r2SCAN+rVV10 with HSE06 band edges predicts that Na$_{i}$ in InAs (indium arsenide) (in the growth that favours it most) has a formation energy with Fermi level at valence band top (charge +1) of -0.11 eV and a formation energy with Fermi level at valence band top (charge 0) of 0.32 eV.
r2SCAN+rVV10 with HSE06 band edges predicts that Mg$_{Nd}$ in sodium neodymium scandium telluride Na$_{3}$NdSc$_{2}$Te$_{6}$ (space group C2/m) (in the growth that favours it most) has a formation energy with Fermi level at valence band top (charge +1) of 0.87 eV, a formation energy with Fermi level at valence band top (charge 0) of 0.57 eV and a formation energy with Fermi level at valence band top (charge -1) of 0.59 eV.
r2SCAN with HSE06 band edges predicts that As$_{i}$ in beta-silicon nitride (in the growth that favours it most) (remark: further charges may be stable) has a formation energy with Fermi level at valence band top (charge +3) of 1.54 eV, a formation energy with Fermi level at valence band top (charge +2) of 1.67 eV, a formation energy with Fermi level at valence band top (charge +1) of 3.46 eV, a formation energy with Fermi level at valence band top (charge 0) of 6.32 eV, a formation energy with Fermi level at valence band top (charge -1) of 9.67 eV and a formation energy with Fermi level at valence band top (charge -2) of 14.15 eV.
r2SCAN with HSE06 band edges gives V$_{In}$ in chalcopyrite silver indium sulfide (space group I$\bar{4}$2d) (in the growth that favours it most) (remark: further charges may be stable) a formation energy with Fermi level at valence band top (charge +3) of 1.97 eV, a formation energy with Fermi level at valence band top (charge +2) of 1.81 eV, a formation energy with Fermi level at valence band top (charge +1) of 2.03 eV, a formation energy with Fermi level at valence band top (charge 0) of 2.46 eV, a formation energy with Fermi level at valence band top (charge -1) of 3.21 eV and a formation energy with Fermi level at valence band top (charge -2) of 4.44 eV.
r2SCAN+rVV10 with HSE06 band edges gives Se vacancy in CdInPSe (space group R3m) (in the growth that favours it most) a formation energy with Fermi level at valence band top (charge +2) of 0.15 eV, a formation energy with Fermi level at valence band top (charge +1) of 1.12 eV, a formation energy with Fermi level at valence band top (charge 0) of 1.38 eV, a formation energy with Fermi level at valence band top (charge -1) of 3.08 eV and a formation energy with Fermi level at valence band top (charge -2) of 4.87 eV.
r2SCAN+rVV10 with HSE06 band edges predicts that B vacancy in BaB2Se4 (space group Cccm) (in the growth that favours it most) has a formation energy with Fermi level at valence band top (charge +2) of 0.80 eV, a formation energy with Fermi level at valence band top (charge +1) of 0.97 eV, a formation energy with Fermi level at valence band top (charge 0) of 1.76 eV, a formation energy with Fermi level at valence band top (charge -1) of 2.83 eV, a formation energy with Fermi level at valence band top (charge -2) of 4.50 eV and a formation energy with Fermi level at valence band top (charge -3) of 6.57 eV.
r2SCAN with HSE06 band edges predicts that O vacancy in KBOF2 (space group P21/c) (site 4e at 0.14 0.24 0.63, in the growth that favours it most) (remark: further charges may be stable) has a formation energy with Fermi level at valence band top (charge +2) of -5.05 eV, a formation energy with Fermi level at valence band top (charge +1) of -1.65 eV and a formation energy with Fermi level at valence band top (charge 0) of 1.44 eV.
r2SCAN with HSE06 band edges gives O$_{i}$ in francium zirconium tungsten oxide Fr$_{2}$ZrW$_{3}$O$_{12}$ (space group C2) (in the growth that favours it most) a formation energy with Fermi level at valence band top (charge +3) of -1.66 eV, a formation energy with Fermi level at valence band top (charge +2) of -0.65 eV, a formation energy with Fermi level at valence band top (charge +1) of 0.79 eV, a formation energy with Fermi level at valence band top (charge 0) of 2.37 eV and a formation energy with Fermi level at valence band top (charge -2) of 7.42 eV.